DFT results

Task: estimate the r²SCAN+rVV10 result for Zr at the coincidence interface of Mo(110) with two sheets of graphene (most stable site, one solute atom per 1.12 nm², matched at 16:22 surface cells, rotated by 6.2°, graphene strained by -0.1% and -2.6%) (remark: an idealized interface, with no sites tried inside the graphene).
Answer: distance between the zirconium solute and its closest carbon neighbor 2.52 Å, distance between the zirconium solute and its closest molybdenum neighbor 2.84 Å, Bader charge of solute Zr 1.33 e, Hirshfeld magnetic moment of the zirconium solute 0.00 μ_B and atomic volume of the Zr solute (Voronoi) 16.7 Å³